First-principles data

When Ba2V3O9 (barium vanadium oxide) (P21, no. 4) is calculated with hybrid DFT (HSE06), the maximum atomic magnetic moment μ_max is 0.70 Bohr magnetons, the magnetization is 0.00 T and the FM stabilisation energy against the most favourable competing order is -2 meV per magnetic atom.

We ran DFT (r2SCAN) on orthorhombic CaVO3 (Pnma) and found that its maximum atomic magnetic moment μ_max is 0.81 Bohr magnetons and its magnetization is 0.22 T.

We ran DFT (r2SCAN) on Ti2BaAs2O (P4/mmm, no. 123) and found that its maximum atomic magnetic moment μ_max is 0.43 Bohr magnetons, its magnetization is 0.00 T and its absolute spin polarisation at the Fermi level is 0.00 %.

We ran PBE0 on Ba7EuO16 (Cm, no. 8) (remark: the magnetic order is undecided) and found that its maximum atomic magnetic moment μ_max is 6.80 Bohr magnetons, its magnetization is 0.21 T and its FM stabilisation energy against the most favourable competing order is 0.0 meV per magnetic atom.